DFT-r2SCAN gives Al2B3N5 (R3m, no. 160) (at 20 GPa) a lowest zone-center optical phonon frequency (negative if imaginary) of 137.4 1/cm, a κ_l,avg (300 K) of 138.6 W m-1 K-1, a phonon thermal conductivity κ_ph in the plane normal to c at room temperature of 176.0 W m-1 K-1 and a directionally averaged lattice thermal conductivity at room temperature without isotope scattering of 148.0 W m-1 K-1.
HSE06+D3(BJ) gives LaSc2H3At6 (Cm, no. 8) a lowest zone-center optical phonon frequency (negative if imaginary) of 56.07 1/cm.
PET-MAD-S 1.6 (machine-learned potential) gives TaTiSb (P4/nmm, no. 129) a lowest zone-center optical phonon frequency (negative if imaginary) of 42.84 1/cm.
DFT-r2SCAN predicts that α-AgGaO2 has a lowest zone-center optical phonon frequency (negative if imaginary) of 84.86 1/cm, a κ_l,avg (300 K) of 24.73 W m-1 K-1, a phonon thermal conductivity κ_ph in the plane normal to c at room temperature of 22.00 W m-1 K-1, a phonon thermal conductivity along the c-axis at room temperature of 30.19 W m-1 K-1 and a directionally averaged lattice thermal conductivity at room temperature without isotope scattering of 25.09 W m-1 K-1.